Calculations on BiSbIn$_2$O$_6$ (#31) (+2% uniaxial deformation along [001]) with r2SCAN yield a strain energy of 2.281 meV atom⁻¹ and an applied uniaxial stress (σ > 0 for tension) of 2.696 GPa. Calculations on MgBe$_5$S$_2$Te$_4$ (#156) (+3% uniaxial deformation along [0001], cell otherwise fixed) with CHGNet 0.3.0+D3(BJ) (machine-learned potential) yield a strain energy of 7.696 meV atom⁻¹ and an applied uniaxial stress (σ > 0 for tension) of 3.674 GPa. With GFN1-xTB (tight binding), we obtain for ordered Sn$_{0.5}$Ge$_{0.5}$ (#166) ((0001) in-plane biaxial strain of +1%) a strain energy of 1.469 meV atom⁻¹ and an average in-plane stress (σ$_{xx}$ + σ$_{yy}$)/2 (tensile > 0) of 0.741 GPa. With PET-OMat-S (machine-learned potential), we obtain for α-tin monosulfide (#62) ((001) in-plane biaxial strain of -0.75%) a strain energy of 0.225 meV atom⁻¹ and an average in-plane stress (σ$_{xx}$ + σ$_{yy}$)/2 (tensile > 0) of -0.181 GPa. With r2SCAN, we obtain for Mg4Si3GeN8 (P1) (+1.2% uniaxial strain along [010]) a strain energy of 1.218 meV atom⁻¹ and an applied uniaxial stress (σ > 0 for tension) of 3.012 GPa. Calculations on SC16 gallium arsenide (#205) ((111) in-plane biaxial strain of +1.5%) with PBEsol yield a strain energy of 3.944 meV atom⁻¹ and an average in-plane stress (σ$_{xx}$ + σ$_{yy}$)/2 (tensile > 0) of 2.017 GPa. With rVV10, we obtain for BiSBr (bismuth sulfobromide) (#11) (ε$_{biax}$ = +1.6% in the (100) plane, all other strains zero) a strain energy of 3.134 meV atom⁻¹ and an average in-plane stress (σ$_{xx}$ + σ$_{yy}$)/2 (tensile > 0) of 0.979 GPa. Calculations on ordered ZnS$_{0.5}$Te$_{0.5}$ (#156) ((11$\bar{2}$0) in-plane biaxial strain of -2.4%) with PET-OMat-S (machine-learned potential) yield a strain energy of 8.832 meV atom⁻¹ and an average in-plane stress (σ$_{xx}$ + σ$_{yy}$)/2 (tensile > 0) of -2.373 GPa. With r2SCAN, we obtain for ZrGeO$_4$ (zirconium germanate) (#65) (-2.25% uniaxial deformation along [100], cell otherwise fixed) a strain energy of 9.180 meV atom⁻¹ and an applied uniaxial stress (σ > 0 for tension) of -11.44 GPa. With HSE06, we obtain for ReB2-type ruthenium diboride (#194) (+2% uniaxial deformation along [0001]) (remark: doubtful) a strain energy of 9.303 meV atom⁻¹. Calculations on theta-alumina (+2.4% uniaxial deformation along [100]) with PET-OMAD-S (machine-learned potential) yield a strain energy of 3.141 meV atom⁻¹ and an applied uniaxial stress (σ > 0 for tension) of 4.423 GPa. Calculations on wurtzite zinc telluride (#186) ((10$\bar{1}$0) in-plane biaxial strain of +2.4%) with PBEsol yield a strain energy of 9.163 meV atom⁻¹ and an average in-plane stress (σ$_{xx}$ + σ$_{yy}$)/2 (tensile > 0) of 2.137 GPa.